First-principles data

DFT (r2SCAN) gives Cu_{Co} in UCo2Ge2 [I4/mmm, No. 139] (sublattice concentration 1/10) (remark: doubtful: it includes the strain energy of another functional's geometry) a substitutional energy of 0.45 eV.